{"formula": "ordered Mg₀.₃₇₅Zn₀.₆₂₅O", "sg": "Cm", "case": "uniaxially strained by -0.5% along [100]", "xc": "PET-OMat-S+D3(BJ) (machine-learned potential)", "average volume per atom [Å^3/atom]": 12.0}
{"formula": "Ti5TaC6", "sg": "C2/m", "xc": "DFT-PBEsol", "average volume per atom [Å^3/atom]": 10.1}